According to ωB97M-V//r2SCAN+rVV10 with a CCSD(T) cluster correction, the reaction Si-H* + SiH3(NiPr2) → Si-SiH3* + HNiPr2 (ligand exchange on a hydrogen-ended surface) on H-terminated Si(100)-(2×1) with one H per dimer atom (1.18 nm² supercell) (remark: not checked against measurements) has an Ea from the adsorbed state of 1.10 eV, an ETS relative to separated reactants of 0.58 eV, an Ea,rev (from adsorbed products) of 0.92 eV and an overall reaction barrier, maximum energy rise from any state to a subsequent state, including product desorption of 1.10 eV. At the rev-vdW-DF2//r2SCAN+rVV10 level, the reaction O-H* + O-GaEt2* → (O)2GaEt* + C2H6 (later ligand exchange; following O-H* + GaEt3 → O-GaEt2* + C2H6; the grafted Ga is bonded to one O and one OH of the surface) on amorphous SiO2 with 4.1 OH/nm² (1.45 nm² supercell) (remark: r2SCAN+rVV10 missed its lab check on barriers; one patch of a glass that a learned potential made) shows a barrier height of 1.02 eV and an Ea,rev (from adsorbed products) of 1.56 eV. According to r2SCAN+rVV10, the etch step (*N)2(*NH)Si(NH2) + HBr(g) → (*N)2(*NH)SiBr + NH3(g) (HBr replacing NH2) on β-Si3N4(0001) with 6.0 × 10^14 cm⁻² NH2 and 6.0 × 10^14 cm⁻² NH (1.50 nm² supercell) (remark: this method missed its lab check on barriers; a higher saddle may lie on the way; the saddle covers only a later part of the step) has a ΔE‡ relative to the initial state of 1.90 eV and a transition state energy with respect to the separated reactants of 0.71 eV. According to rev-vdW-DF2//r2SCAN+rVV10, the reaction O-HfCl3* + H2O → O-HfCl2(OH)* + HCl (co-reactant's ligand exchange; following O-H* + HfCl4 → O-HfCl3* + HCl; the grafted Hf is bonded to one O and two OH of the surface) on hydroxylated α-Al2O3 substrate, (0001) face, bridging OH site density 15.3 nm⁻² (1.37 nm² supercell) (remark: r2SCAN+rVV10 missed its lab check on barriers) has an Ea from the adsorbed state of 0.70 eV, an ETS relative to separated reactants of -0.03 eV, an Ea,rev (from adsorbed products) of 0.15 eV and an overall reaction barrier, maximum energy rise from any state to a subsequent state, including product desorption of 1.08 eV. At the RPBE//r2SCAN+rVV10 level, the reaction C5H13O2Si* + H2O → C5H14O2Si + OH* at a full inhibitor layer of trimethoxy(propyl)silane (bound by Si(nPr)(OMe)3 → SiC5H13O2* + CH2O* + ½ H2; 2.0 per nm²) on bare tungsten(110) (surface cell area 1.48 nm²) (remark: r2SCAN+rVV10 missed its lab check on layers' densities and losses; a higher saddle may lie on the way; the reference surface relaxed to a lower form) shows an activation barrier relative to the adsorbed state of 0.46 eV and an ETS relative to the separated reactants of 0.69 eV. At the HSE06-D3(BJ)//r2SCAN+rVV10 level, the reaction Cl* + H* → HCl(g) (recombinative desorption) at the two atoms of one dimer (Si-Cl and Si-H) on otherwise clean Si(001)-(2×1) with one Sb substituent in the nearest equivalent top site unbonded to the site (2.36 nm² supercell) (remark: r2SCAN+rVV10 missed its lab check on barriers; the saddle may be that of another motion) shows a barrier height of 2.60 eV, an Ea,rev (from adsorbed products) of 0.03 eV and an overall reaction barrier, maximum energy rise from any state to a subsequent state, including product desorption of 2.92 eV. At the optB88-vdW//r2SCAN+rVV10 level, the reaction HfCp(NMe2)3 → C11H22HfN3* + H* (by C-H scission; HfCp(NMe2)3 = (cyclopentadienyl)tris(dimethylamido)hafnium) at a full inhibitor layer of CF3COOH (bound by CF3COOH → C2O2F3* + ½ H2; 6.3 per nm²) on bare Ru(0001) (1.57 nm² cell) (remark: not checked against measurements; from a constrained structure, not a true saddle; the adsorbed precursor is ionized, so this holds only at about one per cell; the inhibitors move aside, over an unknown barrier) shows an activation barrier relative to the adsorbed state of 5.53 eV. According to r2SCAN+rVV10, the reaction OH* + MeSO3H → O3SMe* + H2O (surface group's replacement) on hydroxylated beta-Ga2O3 (010) surface with 5.8 terminal and 5.8 bridging OH groups per square nanometre (1.37 nm² supercell) (remark: not checked against measurements; no saddle was found; the barrier from the intact adsorbed state is unknown) has a ΔE‡ (from the start of the path) of 0.00 eV and an overall reaction barrier, maximum energy rise from any state to a subsequent state, including product desorption of 0.84 eV. According to r2SCAN+rVV10, the reaction SiH3CH3(g) → SiH2CH3* + H* (dissociative adsorption; SiH2CH3 goes to the As atom and H to the Si atom) at the two atoms of one dimer (bare Si and bare As) on 2×1 reconstruction of the clean Si(001) surface (2.36 nm² supercell) (remark: this method missed its lab check on barriers) has an Ea from the adsorbed state of 0.66 eV, an ETS relative to separated reactants of 0.12 eV and a reverse barrier of 1.51 eV. At the optB88-vdW//r2SCAN+rVV10 level, the reaction O-H* + Ru(acac)2(CO)2 → O-Ru(acac)(CO)2* + Hacac (Ru(acac)2(CO)2 = bis(acetylacetonato)dicarbonylruthenium) on Cu2O(100) model of the Cu native oxide, with 5.6 bridging OH sites per nm² (surface cell area 1.43 nm²) (remark: r2SCAN+rVV10 missed its lab check on barriers; a higher saddle may lie on the way; an unconfirmed saddle) shows an activation barrier relative to the adsorbed state of 1.17 eV and an ETS relative to the separated reactants of 0.01 eV. According to HSE06-D3(BJ)//r2SCAN+rVV10, the reaction AlCl3(g) → AlCl2* + Cl* (dissociative adsorption; AlCl2 goes to the N rest atom and Cl to the Ga adatom) at an adatom and the nearest rest atom (bare Ga and bare N) on bare GaN(000-1)-2×2 surface with Ga adatoms (1.05 nm² supercell) (remark: r2SCAN+rVV10 missed its lab check on barriers) has an Ea from the adsorbed state of 0.60 eV, an ETS relative to separated reactants of -4.33 eV and a reverse barrier of 1.21 eV. According to rev-vdW-DF2//r2SCAN+rVV10, the etch step (*Ge)2(*GeCl)GeCl + MeOH(g) → (*Ge)2(*GeCl)Ge(OCH3) + HCl(g) (MeOH replacing Cl) on Cl-terminated Ge(100)-(2×1) (one Cl per dimer atom) (cell area 1.28 nm²) (remark: r2SCAN+rVV10 missed its lab check on barriers; the saddle may be that of another motion) has an Ea (from the adsorbed state) of 0.69 eV, a TS energy relative to isolated reactants of 0.32 eV, an Ea,rev (from adsorbed products) of 0.13 eV and an effective barrier (largest energy rise from an earlier to a later state along the pathway, including desorption) of 0.79 eV. At the r2SCAN+rVV10 level, the reaction O-H* + ZrCp(NMe2)3 → O-Zr(C5H5)(NMe2)2* + HNMe2 (first ligand exchange) on hydroxylated monoclinic ZrO2(001) with 7.5 bridging OH/nm² (1.07 nm² supercell) (remark: this method missed its lab check on barriers) shows an Ea from the adsorbed state of 0.11 eV, an ETS relative to separated reactants of -1.27 eV and an Ea,rev (from adsorbed products) of 0.21 eV. According to RPBE//r2SCAN+rVV10, the reaction C2H2(g) → C2H2* (addition to dangling bonds; one C atom bonds to each site) at the two atoms of one dimer (bare Si and bare Si) on otherwise H-covered 3C-SiC(001)-2×1 (1.52 nm² supercell) (remark: r2SCAN+rVV10 missed its lab check on barriers; a barrierless path may exist; its electronic state is in doubt; the saddle may be that of another motion) has an Ea from the adsorbed state of 0.00 eV, an ETS relative to separated reactants of -0.52 eV and a reverse barrier of 2.27 eV. According to HSE06-D3(BJ)//r2SCAN+rVV10 with a ωB97M-V cluster correction, the etch step (*Ge)GeCl3 → *GeCl + GeCl2(g) (GeCl2 leaving; once the site has reacted with 2 Cl2) on Si0.5Ge0.5(100)-(2×1), with one Cl on each dimer atom (at a site where one Ge atom starts bonded to Cl at 2.17, Cl at 2.17, Cl at 2.18, Ge at 2.57 Å, 1.22 nm² cell) (remark: r2SCAN+rVV10 missed its lab check on barriers; a lower path may exist; includes the strain of a crowded layer; one random arrangement of the alloy) has an activation energy barrier of 0.57 eV, a reverse activation barrier relative to the adsorbed products of 0.89 eV and an overall activation energy with desorption included, taken as the largest climb from any state to a later one of 0.57 eV. According to ωB97M-V//r2SCAN+rVV10, the reaction C3H9OSi* + H2O → C3H10OSi + OH* at a full inhibitor layer of (dimethylamino)trimethylsilane (bound by SiMe3(NMe2) + H* → SiC3H9* + C2H7N; 3.4 per nm²) on amorphous TiO2 with 4.1 OH/nm² (surface cell area 1.46 nm²) (remark: r2SCAN+rVV10 missed its lab check on layers' densities and losses; one patch of a glass that a learned potential made) has an activation barrier relative to the adsorbed state of 0.85 eV, an ETS relative to the separated reactants of 0.42 eV, a reaction energy with the products still adsorbed, referenced to the separated reactants of 0.22 eV, a reaction energy between isolated reactants and isolated products of 0.70 eV and a gaseous product desorption energy of 0.48 eV. According to r2SCAN+rVV10, the reaction O-H* + SiMe3(OMe) → O-SiMe3* + MeOH (SiMe3(OMe) = methoxytrimethylsilane) on amorphous HfO2 with 6.7 OH per nm² (1.19 nm² cell) (remark: this method missed its lab check on barriers; one patch of a glass that a learned potential made) has an activation barrier relative to the adsorbed state of 1.03 eV and an ETS relative to the separated reactants of -0.24 eV. At the RPBE//r2SCAN+rVV10 level, the ligand transfer F* + Al(CH3)3 → CH3* + AlF(CH3)2, which hands CH3 to a top In atom (originally bonded to 3 O and 3 F) on F-covered bixbyite In2O3(111) with 3.4 F atoms per nm² (1.78 nm² supercell) (remark: r2SCAN+rVV10 missed its lab check on barriers; a higher saddle may lie on the way) shows an Ea from the adsorbed state of 0.82 eV, a transition state energy with respect to the separated reactants of 0.57 eV, a reverse activation barrier relative to the adsorbed products of 1.77 eV and an overall activation energy with desorption included, taken as the largest climb from any state to a later one of 1.17 eV.